Within r2SCAN shifted to the HSE06 gap, Ra2LuBiO6 (Fm-3m) is found to have a long-wavelength refractive index of 2.09, a high-frequency relative permittivity of 4.38, a refractive index at a wavelength of 589 nm of 2.16, an Abbe number of 18, a threshold energy for direct absorption of 1 per micrometer of 3.25 eV and a calculated optical absorption onset relative to Eg of 0.14 eV. Cs2Sb2OF10 (P2/c) was studied in r2SCAN shifted to the HSE06 gap, where its long-wavelength refractive index equals 1.48, its high-frequency relative permittivity equals 2.19, its refractive index at a wavelength of 589 nm equals 1.49, its long-wavelength birefringence equals 0.015, its refractive-index anisotropy at 589 nm equals 0.016 and its Abbe number equals 78. Within r2SCAN+rVV10 shifted to the HSE06 gap, Tl3SmSc2Te6 (C2/m) is found to have a long-wavelength refractive index of 3.14, a high-frequency relative permittivity of 9.84, a refractive index at a wavelength of 589 nm of 3.84, a long-wavelength birefringence of 0.090, a refractive-index anisotropy at 589 nm of 0.040 and a threshold energy for direct absorption of 1 per micrometer of 1.80 eV. ThZr2F12 (C2/m) was studied in r2SCAN shifted to the HSE06 gap, where its long-wavelength refractive index equals 1.56, its high-frequency relative permittivity equals 2.44, its refractive index at a wavelength of 589 nm equals 1.57, its long-wavelength birefringence equals 0.011, its refractive-index anisotropy at 589 nm equals 0.011 and its Abbe number equals 78. paracelsian (barium aluminum silicate) was studied in r2SCAN shifted to the HSE06 gap, where its long-wavelength refractive index equals 1.57, its high-frequency relative permittivity equals 2.46, its refractive index at a wavelength of 589 nm equals 1.58, its long-wavelength birefringence equals 0.008, its refractive-index anisotropy at 589 nm equals 0.008 and its Abbe number equals 74. Experiment gives it a refractive index of 1.5824 (paracelsian, at 589 nm). Experiment gives BaAl2Si2O8 (celsian, C2/c) a size of the birefringence of 0.01 (at 589 nm). SrLaSi4N7 (P63mc) was studied in r2SCAN shifted to the HSE06 gap, where its long-wavelength refractive index equals 2.14, its high-frequency relative permittivity equals 4.57, its refractive index at a wavelength of 589 nm equals 2.19, its long-wavelength birefringence equals 0.010, its refractive-index anisotropy at 589 nm equals 0.013 and its Abbe number equals 32. Within r2SCAN+rVV10 shifted to the HSE06 gap, Cs2PdBi2 (Cmcm) is found to have a long-wavelength refractive index of 3.24, a high-frequency relative permittivity of 10.5, a refractive index at a wavelength of 589 nm of 3.15, a long-wavelength birefringence of 0.409, a refractive-index anisotropy at 589 nm of 0.360 and a threshold energy for direct absorption of 1 per micrometer of 1.30 eV. Within r2SCAN shifted to the HSE06 gap, KLiZnH4 (P63) is found to have a long-wavelength refractive index of 1.69, a high-frequency relative permittivity of 2.84, a refractive index at a wavelength of 589 nm of 1.73, a long-wavelength birefringence of 0.001, a refractive-index anisotropy at 589 nm of 0.001 and an Abbe number of 25. Within r2SCAN shifted to the HSE06 gap, Ba2ZnGe2O7 (P-421m) is found to have a long-wavelength refractive index of 1.74, a high-frequency relative permittivity of 3.03, a refractive index at a wavelength of 589 nm of 1.76, a long-wavelength birefringence of 0.029, a refractive-index anisotropy at 589 nm of 0.030 and an Abbe number of 47. As measured, it has a refractive index of 1.752 (at 589 nm, middle principal value). Within r2SCAN+rVV10 shifted to the HSE06 gap, C9H14CdN3NaO10 (P-1) is found to have a long-wavelength refractive index of 1.63, a high-frequency relative permittivity of 2.67, a refractive index at a wavelength of 589 nm of 1.65, a long-wavelength birefringence of 0.124, a refractive-index anisotropy at 589 nm of 0.134 and an Abbe number of 48. Within r2SCAN shifted to the HSE06 gap + SOC, LiAcPuO6 (P312) is found to have a long-wavelength refractive index of 2.29, a high-frequency relative permittivity of 5.25, a refractive index at a wavelength of 589 nm of 2.53, a long-wavelength birefringence of 0.075, a refractive-index anisotropy at 589 nm of 0.507 and a threshold energy for direct absorption of 1 per micrometer of 1.91 eV. Within r2SCAN+rVV10 shifted to the HSE06 gap, Li4Y3NpTe8 (R-3m) is found to have a long-wavelength refractive index of 2.78, a high-frequency relative permittivity of 7.75, a refractive index at a wavelength of 589 nm of 3.17, a long-wavelength birefringence of 0.200, a refractive-index anisotropy at 589 nm of 0.355 and a threshold energy for direct absorption of 1 per micrometer of 1.55 eV. Within r2SCAN shifted to the HSE06 gap, Na2Tl2B10O17 (C2/c) is found to have a long-wavelength refractive index of 1.64, a high-frequency relative permittivity of 2.69, a refractive index at a wavelength of 589 nm of 1.66, a long-wavelength birefringence of 0.060, a refractive-index anisotropy at 589 nm of 0.061 and an Abbe number of 48. Cs2SCl6 (Fm-3m) was studied in r2SCAN+rVV10 shifted to the HSE06 gap, where its long-wavelength refractive index equals 2.11, its high-frequency relative permittivity equals 4.47, its refractive index at a wavelength of 589 nm equals 2.28, its Abbe number equals 7.7, its threshold energy for direct absorption of 1 per micrometer equals 3.14 eV and its calculated optical absorption onset relative to Eg equals 0.21 eV. Ag3Bi3ZrS8 (R-3m) was studied in r2SCAN shifted to the HSE06 gap + SOC, where its long-wavelength refractive index equals 3.67, its high-frequency relative permittivity equals 13.5, its refractive index at a wavelength of 589 nm equals 4.92, its long-wavelength birefringence equals 0.492, its refractive-index anisotropy at 589 nm equals 0.968 and its threshold energy for direct absorption of 1 per micrometer equals 1.64 eV. Zn2BeCl6 (C2/c) was studied in r2SCAN+rVV10 shifted to the HSE06 gap, where its long-wavelength refractive index equals 1.72, its high-frequency relative permittivity equals 2.94, its refractive index at a wavelength of 589 nm equals 1.74, its long-wavelength birefringence equals 0.029, its refractive-index anisotropy at 589 nm equals 0.030 and its Abbe number equals 46.